lithium gallium oxide LiGaO$_{2}$ [I4$_{1}$/amd] by GGA-PBE => density ρ 4.996 g/cm3, average nearest-neighbour interatomic distance 1.989 angstrom, unit-cell parameter a 4.087 angstrom, c-axis lattice parameter 8.648 angstrom, ⟨d⟩ from the Ga site to its 6 NNs 2.025 angstrom; vs experimental value: LiGaO2 (phase not stated): density = 4187 kg/m³ (single crystal, orthorhombic 2mm)
Pt$_{3}$Ni$_{3}$Pb$_{2}$ intermetallic [P$\bar{4}$m2] by GGA-PBEsol => density ρ 16.09 g/cm3, average nearest-neighbour interatomic distance 2.745 angstrom, unit-cell parameter a 3.914 angstrom, c-axis lattice parameter 7.920 angstrom, ⟨d⟩ from the Pb site to its 12 NNs 2.779 angstrom
ZrPtSe4 [P21/m] by rev-vdW-DF2 => density ρ 7.069 g/cm3, average nearest-neighbour interatomic distance 2.585 angstrom, unit-cell parameter a 7.681 angstrom, lattice constant b 3.748 angstrom, c-axis lattice parameter 9.830 angstrom, angle between the a and c axes of the conventional cell 91.63 deg
HfSiC2 [P3m1] by GGA-PBE => density ρ 7.163 g/cm3, average nearest-neighbour interatomic distance 1.989 angstrom, unit-cell parameter a 3.341 angstrom, c-axis lattice parameter 11.06 angstrom, ⟨d⟩ from the Hf site to its 4 NNs 2.136 angstrom
MoPtNi [Imm2] by GGA-PBEsol => density ρ 14.37 g/cm3, average nearest-neighbour interatomic distance 2.621 angstrom, unit-cell parameter a 2.697 angstrom, lattice constant b 3.756 angstrom, c-axis lattice parameter 7.983 angstrom, ⟨d⟩ from the Mo site to its 12 NNs 2.670 angstrom
indium aluminum arsenide In$_{2}$AlAs$_{3}$ [I$\bar{4}$m2] by GGA-PBEsol => density ρ 5.069 g/cm3, average nearest-neighbour interatomic distance 2.552 angstrom, unit-cell parameter a 4.205 angstrom, c-axis lattice parameter 17.84 angstrom, ⟨d⟩ from the As site to its 4 NNs 2.576 angstrom
ordered SrHf$_{0.5}$Ti$_{0.5}$O$_{3}$ [Fm$\bar{3}$m], +1.6% (001) biaxial strain by GGA-PBE => density ρ 6.088 g/cm3, average nearest-neighbour interatomic distance 2.169 angstrom, minimum first-shell distance around O 1.947 angstrom, longest O–neighbour distance in the first coordination sphere 2.103 angstrom, out-of-plane strain normal to (001) -0.830 %
LiSiH3O3 [Pna21] by PBE+D3(BJ) => density ρ 1.766 g/cm3, average nearest-neighbour interatomic distance 1.369 angstrom, unit-cell parameter a 10.54 angstrom, lattice constant b 6.059 angstrom, c-axis lattice parameter 5.068 angstrom, avg. 1NN shell distance (Si site) 1.472 angstrom
tantalum titanium carbide Ta$_{2}$TiC$_{3}$ [Immm] by GGA-PBE => density ρ 11.31 g/cm3, average nearest-neighbour interatomic distance 2.206 angstrom, unit-cell parameter a 3.140 angstrom, lattice constant b 4.431 angstrom, c-axis lattice parameter 9.409 angstrom, ⟨d⟩ from the Ta site to its 6 NNs 2.223 angstrom
niobium tungsten titanium oxide Nb$_{2}$WTiO$_{8}$ [Pm] by GGA-PBEsol => density ρ 6.747 g/cm3, average nearest-neighbour interatomic distance 1.982 angstrom, unit-cell parameter a 4.837 angstrom, lattice constant b 2.866 angstrom, c-axis lattice parameter 9.685 angstrom, angle between the a and c axes of the conventional cell 91.00 deg
NbTe2 [P63/mmc] by PBE+D3(BJ) => density ρ 7.530 g/cm3, average nearest-neighbour interatomic distance 2.789 angstrom, unit-cell parameter a 3.613 angstrom, c-axis lattice parameter 13.58 angstrom, minimum pair distance r$_{min}$ around Nb sites 2.789 angstrom; vs experimental value: NbTe2 (hexagonal): density = 7.6 g/cm³ (298 K)
copper chloride CuCl [Fm$\bar{3}$m] by GGA-PBEsol => density ρ 5.263 g/cm3, average nearest-neighbour interatomic distance 2.500 angstrom, unit-cell parameter a 4.999 angstrom, minimum pair distance r$_{min}$ around Cu sites 2.500 angstrom; vs experimental value: CuCl (phase not stated): density = 4.14 g/cm³ (cubic crystals)